First-principles data

crystal & case & functional & remark & nuclear quadrupole interaction constant C_Q(¹¹⁵In) [MHz] \\
\hline
amorphous In-Ga-Zn oxide (In:Ga:Zn = 3:1:2) & In atom (bonded to 5 O; to 6 O without the defect; 2.10 Å from the defect) at an O vacancy (charge 0; the missing O was bonded to 3 In; nearest metals In at 1.8 Å, In at 1.8 Å, In at 2.1 Å, Ga at 3.6 Å and Zn at 3.7 Å) & LAK on r²SCAN geometries & such values missed their lab check, which had only other elements; a learned potential made the glass & -163 \\
InGaZnO$_{4}$ in a low-density amorphous state at 5.53 g/cm³ & In atom (bonded to 6 O at 2.08 to 2.47 Å), pristine, quenched model 1 & LAK on r²SCAN geometries & such values missed their lab check, which had only other elements; a learned potential made the glass & 178 \\